Calculated properties

Task: estimate the PET-OMAD-S (machine-learned potential) result for a (100) slab of tantalum arsenide TaAs2 in C2/m (slab thickness = 12.2 Å).
Answer: E_surf 1.57 J/m2

Q: What does PBE give for MgZn2Si3N6 in P31m?
A: The theoretical energy gap is 0.93 eV.

Q: What does PBEsol give for the (001) surface of ZrNb in P21/m (5.7 Å film)?
A: The electronic DOS in a window of about ±0.2 eV centered on the Fermi energy is 1.668 states/eV per atom.

Task: estimate the PBE+rVV10L result for the scheelite-type ZrGeO4(001) surface (slab thickness = 10.5 Å) (remark: doubtful: it includes the strain energy of another functional's geometry).
Answer: E_surf 1.08 J/m2

Task: estimate the PET-OMat-S (machine-learned potential) result for a neutral Al vacancy (site 5 of 5) in WMoAl10 intermetallic in P312 (supercell size: 36 atoms, reference: pure elements).
Answer: E_f 1.55 eV

Task: estimate the r2SCAN+D3(BJ) result for neutral interstitial Li in tin platinum selenide Sn3PtSe8 in P2/m (24 atoms/cell).
Answer: theoretical largest energy gap near the Fermi level 0.608 eV and theoretical gap between the highest occupied and lowest unoccupied levels 0.000 eV

Task: estimate the PBEsol result for a (0001) slab of zirconium nitride Zr3N2 in R-3c (slab thickness = 5.2 Å).
Answer: electronic DOS in a window of about ±0.2 eV centered on the Fermi energy 1.057 states/eV per atom

Task: estimate the PBE result for Ta5NbW6 intermetallic in Cm.
Answer: atomic volume 17.0 Å^3/atom

Q: What does PBE give for HfZr2CN2 in Cmcm?
A: The theoretical density is 9.029 g/cm³, the mean distance to the closest neighbouring atom is 2.287 Å, the unit cell dimension a is 4.610 Å, the cell length b is 13.88 Å, the c-axis length is 4.608 Å and the average distance d_avg from Zr to the 6 nearest atoms is 2.315 Å.

Q: What does PET-OMat-S (machine-learned potential) give for a 2D form of molybdenum tungsten telluride Mo3WTe8?
A: The maximum zone-centre vibrational frequency of the computational cell is 287.1 cm^-1.

Q: What does LDA give for a neutral Ge vacancy in GeSi9 in R3m (40 atoms/cell) (remark: doubtful)?
A: The total spin magnetic moment of the cell is 0.000 μB.

Q: What does PBE+D3 give for the (010) surface of InGaAlAs3 in Cm (4.2 Å film)?
A: The conduction band minimum below the vacuum level is 3.40 eV.

Task: estimate the optB88-vdW result for S on the Se site (site 2 of 4) in tungsten hafnium selenide WHf3Se8 in Pmm2 (sublattice concentration 1/16).
Answer: electronic DOS in a window of about ±0.4 eV centered on the Fermi energy 0.404 states/eV per atom

Q: What does PBEsol give for a (10-10) slab of CoPd intermetallic in R-3m (slab thickness = 5.3 Å)?
A: The electronic DOS in a window of about ±0.2 eV centered on the Fermi energy is 1.191 states/eV per atom, the spin polarization around the Fermi energy is -73.12 % and the largest atomic spin magnetic moment is 1.965 μB.

Q: What does GW (G0W0@PBE) give for Al2AsP in P-4m2?
A: The theoretical energy gap is 1.84 eV.

Q: What does PET-MAD-S 1.6 (machine-learned potential) give for Cd substituting for Mg in Mg4Ag3Au in Im-3m (1 in 16)?
A: The substitution energy E_sub is 0.41 eV.

Q: What does HSE06@PBE give for a sheet of MoSeTe in Cm (1 layer) (remark: doubtful)?
A: The conduction band minimum below the vacuum level is 3.13 eV.

Q: What does PET-OMat-S (machine-learned potential) give for a 2D form of MoReS2Se2 in P2_1/m (1 monolayer) (remark: doubtful: it includes the strain energy of another functional's geometry)?
A: The heat of formation is -0.53 eV per atom.

Q: What does PBE give for Ca2ZnGeSi2 in Pmm2?
A: The electronic DOS in a window of about ±0.4 eV centered on the Fermi energy is 0.339 states/eV per atom.

Q: What does optB86b-vdW give for TiMo3C2Si2 in P3m1?
A: The electronic DOS in a window of about ±0.4 eV centered on the Fermi energy is 0.546 states/eV per atom.

Task: estimate the MACE-MPA-0 (machine-learned potential) result for a neutral Zn vacancy (site 2 of 4) in magnesium zinc oxide MgZn2O3 in P3m1 (supercell size: 36 atoms, reference: pure elements).
Answer: E_f 4.39 eV

Q: What does HSE06 give for the (001) surface of diamond cubic Si in Fd-3m (12.3 Å film, hydrogen-capped)?
A: The IP is 5.41 eV.

Task: estimate the optB88-vdW result for the (001) surface of η-AuSn4 in Ccce (6.5 Å film) (remark: doubtful).
Answer: electronic DOS in a window of about ±0.2 eV centered on the Fermi energy 0.575 states/eV per atom

Q: What does PET-MAD-S 1.6 (machine-learned potential) give for the (100) surface of BaCu2S2 in I4/mmm (3.9 Å film)?
A: The E_surf is 0.65 J/m2.

Task: estimate the PET-MAD-S 1.6 (machine-learned potential) result for a neutral Si vacancy (site 9 of 9) in GeSi9C2 in P1 (supercell size: 24 atoms, reference: pure elements).
Answer: E_f 2.42 eV

Task: estimate the HSE06@PBE result for the rhombohedral BiAlO3(11-20) surface in R3c (slab thickness = 5.4 Å).
Answer: theoretical energy gap 3.71 eV

Task: estimate the PBE result for Cl on the C site in NbMoCN in P3m1 (sublattice concentration 1/9).
Answer: unit cell dimension a 2.996 Å, c-axis length 5.558 Å, average distance from the dopant site to its 6 nearest neighbors 2.383 Å and atomic volume change ΔΩ/Ω0 2.677 %

Task: estimate the rSCAN result for In substituting for Co (6-fold site) in Co3O4 in I41/amd (1 in 12).
Answer: largest atomic spin magnetic moment 2.533 μB

Task: estimate the PBEsol result for a (100) slab of Mo2Re intermetallic in Fmmm (slab thickness = 6.2 Å).
Answer: mean distance to the closest neighbouring atom 2.530 Å, z_max − z_min of the slab's atomic positions 4.404 Å and shortest interatomic distance 2.514 Å

Q: What does MACE-MPA-0 (machine-learned potential) give for Bi on the Mo site in niobium molybdenum sulfide NbMoS4 in P-6m2 (sublattice concentration 1/4) (remark: doubtful: it includes the strain energy of another functional's geometry)?
A: The substitution energy E_sub is 5.28 eV.

Task: estimate the PBE result for vanadium on the Ti site in TiHfCN in P4/mmm (sublattice concentration 1/8).
Answer: electronic DOS in a window of about ±0.4 eV centered on the Fermi energy 0.319 states/eV per atom

Q: What does PBE0@PBE give for SnGeSi14 in P-4m2?
A: The theoretical largest energy gap near the Fermi level is 1.432 eV and the theoretical gap between the highest occupied and lowest unoccupied levels is 1.432 eV.